DFT results

[r²SCAN+SOC] Sr2AsCl(11-20) (space group R-3m), 6.7 Å thick: ionization energy = 3.38 eV
[LDA] Cs2TiF4Cl2(010) (space group C2/m), 6.9 Å thick: ionization energy = 7.15 eV
[HSEsol] Ti2Se3(10-11) (space group R-3c), 5.2 Å thick: ionization energy = 5.21 eV
[TASK] Al2NP(010) (space group Cm), 8.7 Å thick: ionization energy = 5.45 eV
[HSE03] Pb4SnS4Se(010) (space group Cm), 4.2 Å thick: ionization energy = 5.04 eV
[optB86b-vdW] Sr4SbBr5(100) (space group C2/m), 9.2 Å thick: ionization energy = 3.85 eV
[HSE06] CaMnCl6 (space group C2), sheet, 1 layer: ionization energy = 8.78 eV
[r2SCAN] GaSF, sheet: ionization energy = 8.84 eV
[r2SCAN] Bi2Se2Te, sheet (remark: doubtful): ionization energy = 5.69 eV
[LAK] RuSeTe(001) (space group P213), 6.2 Å thick: ionization energy = 4.99 eV
[r2SCAN] SrCaMgP2 (space group Cmc21), (110) surface, 8.2 Å film: ionization energy = 3.14 eV
[N12-SX] CaYIr(110) (space group F-43m), 7.1 Å thick: ionization energy = 2.88 eV